DFT results

Task: estimate the DFT-r2SCAN result for Pa2O4F [R-3m].
Answer: unscreened Drude plasma energy 1.34 eV, position of the lowest plasmon resonance 15.46 eV, percentage of solar radiation absorbed by an opaque slab 84 %, visible transmittance T_vis at a film thickness of 10 nm 95 % and average interband ε₂ between 800 and 2500 nm 3.0